formula; space group; case; method; result
Ir2FeIn; Fm-3m, No. 225; -; r²SCAN; "DOS within ~0.2 eV of EF 0.694 states/eV per atom; avg. Fermi velocity vF 2.600 10⁵ m/s; spin polarisation near the Fermi level -40.09 %; stiffness matrix element C11 187.8 GPa; stiffness matrix element C12 240.7 GPa; stiffness matrix element C44 107.7 GPa"
SnZn2Ni3; P-3m1, No. 164; applied [11-20]–[0001] shear of +2.4%; LDA; DOS within ~0.2 eV of EF 0.508 states/eV per atom
Ru3RhCo6; P3m1; +4.5% uniaxial strain along [1-100], other dimensions held; GGA-PBEsol; "DOS within ~0.2 eV of EF 1.128 states/eV per atom; spin polarisation near the Fermi level -11.64 %; largest on-site spin moment 1.730 μB; total energy per atom referenced to zero strain 39.91 meV/atom; uniaxial stress σ (positive in tension) 18.39 GPa"
Cd2SeTe; Amm2, No. 38; -; MS2; "DOS within ~0.2 eV of EF 0.201 states/eV per atom; avg. Fermi velocity vF 4.793 10⁵ m/s"